Simulation summary

RbNp2SbS8 in Cm
functional: r2SCAN+rVV10
smallest sulfur–sulfur separation d_min: 2.06 Å
minimum Sb–S interatomic distance: 2.45 Å
minimum Np–S interatomic distance: 2.71 Å
minimum Rb–S interatomic distance: 3.22 Å

Ba3Bi2PuO9 in P-3m1
functional: r2SCAN
minimum Pu–O interatomic distance: 2.07 Å
minimum Bi–O interatomic distance: 2.21 Å
minimum Ba–O interatomic distance: 3.03 Å